First-principles data

Formula; Space group; System; Theory; Remark; Result; lab value
FeGa₃O₆; Ia3̄; -; r²SCAN+U, with faces that a learned potential relaxed and DFT didn't; -; E_f (5 nm NP, from slabs relaxed by MLIP, not DFT) -1.910 eV per atom; -
ZnUO₄ (zinc monouranate); P2₁/c; (111̄) facet; DFT-r2SCAN; -; surface energy 0.71 J m⁻²; -
Mg2Ta2Mo3N8; Cmc21; (112) surface; DFT-PBEsol; may be polar; surface energy 2.55 J m⁻²; -
Al₅As₅Be₂Te₅Zn₃; P222₁; -; DFT-HSE06; -; "calculated min. direct gap 2.19 eV; calculated fundamental gap including spin–orbit effects 2.01 eV"; -
Ca₂CoNi₃Si₄; P4̄m2; -; DFT-r2SCAN; -; atomic volume 15.1 Å3/atom; -
FeGa7(BAs4O16)(AsO4)5; C2; -; r²SCAN+U; -; decomposition energy ΔE_d (compound minus competing phases) 14 meV per atom; -
Ca₂₃O₃₂RbTaZr₃; Cm; -; r²SCAN0; -; "mass density 3.78 g/cm3; decomposition energy ΔE_d (compound minus competing phases) 31 meV per atom"; -
K2Sc6Te9; P-62m; -; DFT-PBEsol; -; net magnetic moment μ 0.00 μB per atom; -
Sm4Re3Al5; C2221; (110) surface; DFT-PBEsol; -; workfunction 3.32 eV; -
Li11Ti24N36; Cmmm; -; DFT-r2SCAN; -; "mass density 4.30 g/cm3; decomposition energy ΔE_d (compound minus competing phases) 31 meV per atom; energy of cohesion 5.84 eV per atom; D(E_F) 0.10 per eV per atom"; -
In₇NbSb₈(110) surface; F4̄3m; -; DFT-r2SCAN; on (110), C next to In, H to In and Sb; "energy barrier for dissociating gaseous CH₄ on the surface (r²SCAN) 2.29 eV; energy barrier for CH₄ dissociation from the molecularly adsorbed state (r²SCAN) 2.38 eV; r2SCAN saddle-point energy for CH₄ dissociation 2.29 eV"; -
Al₇Cr₃Te₁₄; P3̄; -; r²SCAN+rVV10; -; heat of formation -0.47 eV per atom; -
GaLa₃Pd₂; Cmcm; -; DFT-r2SCAN; -; bulk elastic modulus 62 GPa; -
K2CuVSe4; Fddd; -; r²SCAN+rVV10; -; "mass density 3.93 g/cm3; energy of cohesion 3.74 eV per atom"; -
TaVO4; P-421m; -; r²SCAN+rVV10; -; calculated electronic band gap 0.50 eV; -
C₅Hf₂NbWZr; R3m; single copper impurity atom; DFT-r2SCAN; -; "E_sol(Cu) 2.79 eV; solution energy of Cu at the solubility limit 2.79 eV; relaxation volume of the Cu solute 10.2 Å3; heat of solution at saturation minus that from the element 0.00 eV"; -
CsNiO₂; I4̄2d; -; r²SCAN+U; -; bulk elastic modulus 69 GPa; -
ScSbSi2Se6; R3; -; DFT-HSE06; -; calculated electronic band gap 2.06 eV; -
N₆Pa₃Y; Ia3̄; -; DFT-HSE06; -; calculated electronic band gap 2.11 eV; -
HgHfSe2; P-3m1; -; DFT-r2SCAN; -; optical dielectric constant calculated with r2SCAN 9.60; -
VAlB4; P6/mmm; -; DFT-r2SCAN; -; atomic volume 8.2 Å3/atom; -
In₂O₄W; C2; -; r²SCAN+rVV10; -; atomic volume 18.6 Å3/atom; -
SeO2; Pm; -; r²SCAN+rVV10; -; "mass density 3.93 g/cm3; energy of cohesion 3.50 eV per atom"; SeO2 (selenolite, tetragonal, P42/mbc): density = 4.161 g/cm³ (299 K, X-ray diffraction)
CsIrGa4Sb2; P4/mmm; -; DFT-r2SCAN; -; atomic volume 25.6 Å3/atom; -
CsGaIn₄Pt₃; P6/mmm; -; r²SCAN+rVV10; -; net magnetic moment μ 0.00 μB per atom; -
Mn2Co3Ni; Cmmm; (131) surface; DFT-r2SCAN; -; workfunction 4.61 eV; -
Au₂C₂Ta₂V; R3̄m; -; DFT-r2SCAN; -; atomic volume 13.5 Å3/atom; -
AlCo₃Nb₂₀Pt₆; Pm; neutral missing Co atom (VCo), Co-rich; DFT-r2SCAN; -; defect formation enthalpy ΔH_f 2.20 eV; -
Mg₂N₅Zr₃(201) surface; C2/m; -; DFT-r2SCAN; -; workfunction 2.29 eV; -
V2W2AlC3; P63/mmc; -; DFT-r2SCAN; -; heat of formation -0.28 eV per atom; -
Ca₃PbS₄; I4̄3m; P-on-S substitution (PS); the study of a defect in DD-RSH-CAM (with r²SCAN's lattice and size correction); -; "donor ionisation energy E_C − E_D calculated with DD-RSH-CAM 3.04 eV; defect acceptor level above the VBM (DD-RSH-CAM) 0.85 eV; deepest defect level from the nearest band edge (DD-RSH-CAM) 0.85 eV"; -
L12 trititanium aluminide; -; -; DFT-r2SCAN; -; "maximum on-site magnetic moment 0.45 μ_B; net magnetization 0.00 T; Fermi-level spin polarization magnitude 0.00 %; energy advantage of parallel spin alignment over the best alternative arrangement -4.9 meV per magnetic atom"; -